interstitial H near the interface of amorphous ZrO2 on amorphous Al2O3, 5.8 Å into the amorphous ZrO2 from interface 2, bonded to 1 O at charge +1, bonded to 2 Zr at charge -1 | HSE06 (remark: one site in one model; the H stays a proton, with its electrons on the stack's own atoms; this method missed its lab check) | isotropic part of the 91Zr hyperfine tensor at the atom with the largest spin, charge state 0: -11.3 MHz
O vacancy near the interface of the (001) face of monoclinic ZrO$_{2}$ on amorphous SiO$_{2}$, d = 0.6 Å from interface 2 into a-SiO$_{2}$, first shell 1 Si / 1 Zr | HSE06 (remark: one site in one model; this method missed its lab check) | isotropic part of the 91Zr hyperfine tensor at the atom with the largest spin, charge state -1: 54.5 MHz